Computed values

* Ca2BiNbO6 (space group Amm2), on the lattice of Sr2BiNbO6: DFT (r2SCAN) electron effective mass 1.15 m0